Task: estimate the DFT-r2SCAN result for Cr in an interstitial position (Crᵢ) in CuAu-I ordered In₀.₅Ga₀.₅As (ordered alloy, lowest-energy configuration along the migration path) (remark: a rival form or path lies close; not checked against measurements).
Answer: lowest principal value of the elastic dipole tensor for q = +1, E_F = E_VBM (positive = expansive) 4.8 eV, second-largest principal value of the elastic dipole tensor P_ij at q = +1 with the Fermi level at the valence band edge (positive sign for expansion) 6.4 eV and largest principal value of the elastic dipole tensor in charge state +1 with the Fermi level at the VBM (positive for lattice expansion) 6.4 eV

Q: What does DFT-r2SCAN give for an O atom (bonded to 1 In and 2 Ga; 3.03 Å from the defect) at interstitial H (charge -1; as H on metal; nearest metals Ga at 1.6 Å, Ga at 2.1 Å, Zn at 2.9 Å, Ga at 3.2 Å and Ga at 3.2 Å) in amorphous In-Ga-Zn oxide (In:Ga:Zn = 2:1:2) (remark: not checked against measurements; a learned potential made the glass; usually not the lowest form at this charge; without the cell's charged background, about 0.2 eV higher per unit of positive charge; with the core hole its sign may differ)?
A: The initial-state chemical shift of the O 1s binding energy from its mean in the defect-free film is -0.24 eV and the initial-state oxygen 1s core-electron binding energy minus that of the same atom without the defect is 0.02 eV.

Q: What does RPBE//rev-vdW-DF2 give for BF₂* on Mo(321) (remark: the same calculation in rev-vdW-DF2 missed its lab check)?
A: The ΔE_f (vs. HF(g), BH₃(g), H₂(g)) is -2.77 eV.

Task: estimate the DFT-PBEsol result for silicon-doped wurtzite GaN (18.8% of the cation sites) with 6.25% compensating cation vacancies (stress-free, Ga₃₆Si₉N₄₈ SQS supercell, one configuration) (remark: not checked against measurements).
Answer: thickness-extensional coupling factor squared, k_t² 1.8 %